First-principles data

compound	case	theory	remark	result
O vacancy plus added NH near the interface between amorphous SiO2 and the amorphous InGaZnO4 beneath it	a-InGaZnO4 side of interface 1, d = 6.4 Å	HSE06	one site in one model; shallow levels aren't counted; the passivant doesn't stay bonded at the defect; a nearby site is lower; a lower state of another sort isn't counted; includes a wider rearrangement of the stack; a more oxidized form may be more stable	stable charge state at the a-InGaZnO4 VBM 6 e
nitrogen on the oxygen site with added fluorine near the interface of a-Al2O3 on a-InGaZnO4	a-InGaZnO4 side of interface 1, d = 2.5 Å	HSE06	one site in one model; shallow levels aren't counted; includes a wider rearrangement of the stack; a more oxidized form may be more stable	stable charge state at the a-InGaZnO4 VBM 4 e
Zn on Hf's site near the interface of amorphous HfO2 on amorphous InGaZnO4	2.6 Å into the amorphous HfO2 from interface 2, at a site bonded to 6 O	TASK	one site in one model; shallow levels aren't counted; includes a wider rearrangement of the stack	stable charge state at the a-InGaZnO4 VBM 1 e; thermodynamically stable charge state for E_F at the a-InGaZnO4 CBM -2 e